According to r2SCAN+rVV10, PbMo3Te3 [Imma, orthorhombic] has an energy of formation of -0.2 eV per atom.
At the r2SCAN+rVV10 level, Tl3TmF6 [P21/c] shows an energy of formation of -2.9 eV per atom.
According to r2SCAN, BaTi2O5 [Cmcm] has an energy of formation of -3.3 eV per atom.
According to r2SCAN+rVV10, TlYS4 [I4/mcm, tetragonal] has an energy of formation of -1.1 eV per atom.
At the r2SCAN level, FeCoP2 [P2_1/c, monoclinic] shows an energy of formation of -0.5 eV per atom.
At the r2SCAN level, Ti2RuO6 [P4_2/mnm, tetragonal] shows an energy of formation of -2.6 eV per atom.
At the r2SCAN+rVV10 level, Rb11Ag3O5 [C2/m, monoclinic] shows an energy of formation of -0.9 eV per atom.
According to r2SCAN+rVV10, AlSi4C4N [R3m, rhombohedral] has an energy of formation of -0.6 eV per atom.
At the HSE06+D3 level, Sb2OSeS [C2/m, monoclinic] shows an energy of formation of -0.6 eV per atom.
At the r2SCAN level, Mo5Ge3 [I4/mcm, tetragonal] shows an energy of formation of -0.1 eV per atom.
At the optB86b-vdW level, AsTe2 [P-3m1] shows an energy of formation of 0.0 eV per atom.
According to r2SCAN, Li2CaO [P3m1, trigonal] (spin-restricted) has an energy of formation of -1.5 eV per atom.